First-principles data

compound	space group	system	functional	average nearest-neighbor distance ⟨dNN⟩ [Å]	film thickness (nucleus to nucleus) [Å]	closest atom–atom distance [Å]
Mg2O4Si(0 1 0)	Fddd, no. 70	9.3 Å thick	HSE	1.723	8.807	1.595